Computed values

crystal; space group; method; maximum longitudinal piezoelectric coefficient e_33* [C/m2]; longitudinal piezoelectric d constant maximised over direction [pC/N]; maximum piezoelectric strain constant in shear [pC/N]; unsigned hydrostatic piezo coefficient d_h [pC/N]; longitudinal g_max [mV m/N]; largest squared electromechanical coupling coefficient for thickness vibration [%]
MgZnS2; Cm; DFT-r2SCAN; 0.40; 5.9; 9.7; 0.2; 81.1; 2.0